DFT results

[PBEsol] LaY2Fe9 (R-3m): length of lattice vector a = 5.032 Å, cell parameter along the c axis = 24.01 Å, D_calc = 7.753 g/cm³, average nearest-neighbour interatomic distance = 2.560 Å
[r2SCAN+D3(BJ)] monoclinic AsOFCl₂ (P2₁/c), at 1 GPa: length of lattice vector a = 9.229 Å, b-axis length = 5.565 Å, cell parameter along the c axis = 9.046 Å, D_calc = 2.905 g/cm³, average nearest-neighbour interatomic distance = 1.828 Å, minimum distance from O to its nearest neighbors = 1.619 Å
[r²SCAN] rhombohedral GaTi₂C (R3m), -1% uniaxial strain along [1-100]: length of lattice vector a = 3.038 Å, cell parameter along the c axis = 20.22 Å, D_calc = 5.438 g/cm³, average nearest-neighbour interatomic distance = 2.274 Å, minimum distance from Ti to its nearest neighbors = 2.080 Å, distance from titanium to the furthest atom in its first coordination sphere = 2.118 Å
[rVV10] C16H4Cl4N4 (P-1), at 1.5 GPa: length of lattice vector a = 5.607 Å, b-axis length = 6.126 Å, cell parameter along the c axis = 9.822 Å, D_calc = 2.038 g/cm³, average nearest-neighbour interatomic distance = 1.327 Å